We ran DFT (PBE) on monoclinic LaCu2InO4 in C2/m (-1% biaxial strain in the (001) plane) and found that its volume is 16.2 Å3/atom.
We ran r2SCAN+D4+SOC on tetragonal Rb6BiAs in P4/mmm (at 1.5 GPa) and found that its electron effective mass is 0.13 m₀.
We ran DFT (PBE) on wurtzite aluminum antimonide in P63mc and found that its electron effective mass is 0.15 m₀. In the lab, AlSb (F-43m) shows an electron mass of 0.39 m_e (300 K).
When rhombohedral CdVBi2 in R-3m is calculated with DFT (PBE), the DOS near EF (about ±0.2 eV) is 0.702 states/eV per atom and the average Fermi velocity is 3.341 10⁵ m/s.